DFT results

When Mn<sub>5</sub>O<sub>15</sub>Sr<sub>6</sub> [R32] is calculated with r2SCAN+U, the nearest neighbours (Mn–O) is 1.83 Å and the nearest neighbours (Sr–O) is 2.46 Å.
When Cu<sub>6</sub>Ga<sub>5</sub>Zr<sub>3</sub> [Immm] is calculated with DFT-r2SCAN, the nearest neighbours (Cu–Ga) is 2.38 Å and the nearest neighbours (Zr–Cu) is 2.86 Å.